Computed values

tetragonal Ti₈CN₄ (P4̄m2), dilute Zn impurity by r2SCAN => E_sol(Zn) 1.66 eV, dissolution energy of zinc at saturation 2.00 eV, Zn impurity relaxation volume Ω_rel -0.1 Å3
trigonal Co₇Ni₂ (P3̄1m), dilute Zn impurity by r2SCAN => E_sol(Zn) -0.03 eV, dissolution energy of zinc at saturation 0.39 eV, Zn impurity relaxation volume Ω_rel 2.7 Å3
cubic Co₇NiSi₁₆ (Fm3̄m), dilute Zn impurity by r2SCAN => E_sol(Zn) 0.84 eV, dissolution energy of zinc at saturation 0.84 eV, Zn impurity relaxation volume Ω_rel 6.3 Å3
Nb2Mo2C3 (C2/m), dilute Zn solute by r2SCAN => E_sol(Zn) 1.93 eV, dissolution energy of zinc at saturation 2.00 eV, Zn impurity relaxation volume Ω_rel -0.5 Å3
monoclinic MgNiSi₂ (P2₁/m), dilute Zn impurity by r2SCAN => E_sol(Zn) 0.49 eV, dissolution energy of zinc at saturation 0.63 eV, Zn impurity relaxation volume Ω_rel 3.0 Å3
monoclinic Fe₃Ir₂ (C2/m), dilute Zn impurity by r2SCAN => E_sol(Zn) -0.19 eV, dissolution energy of zinc at saturation 0.13 eV, Zn impurity relaxation volume Ω_rel 1.6 Å3
tetragonal Hf₃Si₂ (P4/mbm), dilute Zn impurity by r2SCAN => E_sol(Zn) 0.26 eV, dissolution energy of zinc at saturation 0.44 eV, Zn impurity relaxation volume Ω_rel 2.1 Å3, Zn–vacancy binding energy -0.18 eV